First-principles data

With r2SCAN + T-matrix and Boltzmann transport, we obtain for interstitial Cr in BN (boron nitride) (F-43m) (neutral) (remark: this method missed its lab check; may not be converged in the phonon mesh; rough, as it's largely extrapolated to long waves; rough, as an atom is too loosely held to be harmonic) a κL at 300 K with 1 × 10²¹ defects/cm³ of 27.0 W/mK.
Calculations on Mg at the coincidence interface of Mo(110) with TiN(001) (substituting on the most compressed Mo site, one solute atom per 0.84 nm², matched at 12:10 surface cells, rotated by 26.2°, TiN strained by -1.9% and -4.1%) with r²SCAN (remark: not checked against measurements; an idealized interface, with no sites tried inside the TiN) yield a segregation energy relative to a substitutional site in bulk Mo (negative = favorable segregation) of 0.25 eV.
With r2SCAN+rVV10, we obtain for fluorinated anatase-phase TiO2(001) with 4.7 nm⁻² of terminal F, after replacing 3.1 nm⁻² O by 2 F each (1.28 nm² cell) (remark: a rebuilt layer, which a real surface needn't reach) a HOMO level of the slab's upper half relative to vacuum of -9.06 eV and an E_LUMO − E_vac for the upper half of the slab of -6.31 eV.
With optB88-vdW//rev-vdW-DF2, we obtain for Co(CO)4* dissociation to Co(CO)3* and CO* on Co–Si-terminated CoSi(100) with an adlayer of 20.5 Co atoms nm⁻² (1.17 nm² cell) (remark: the same calculation in rev-vdW-DF2 missed its lab check on clean surfaces' barriers; the clean surface's value is doubtful) a TS energy shift, covered minus clean surface, gas-referenced of -1.51 eV.